formula & symmetry & theory & spectral extent of optical hyperbolicity [eV] & mean interband ε″ (800–2500 nm) \\
\hline
Mg$_5$Au$_4$Zn$_4$ & #87 & r²SCAN & 0.00 & 68 \\
CaY$_2$GaO & #123 & r²SCAN & 0.08 & 12 \\
Ni$_5$Sn$_7$ & #107 & r²SCAN & 0.00 & 49 \\
Sr2Ag4ZnGa3 & P-4m2 & r²SCAN & 0.00 & 36 \\
ZrFe$_3$Ge$_2$ & #194 & r²SCAN & 0.00 & 38 \\
LaCu$_4$Ge$_2$ & #65 & r²SCAN & 0.00 & 24 \\
mercury & #166 & r²SCAN & 0.00 & 2.1 \\
ScPt$_4$ZnGa$_2$ & #123 & r²SCAN & 0.00 & 22 \\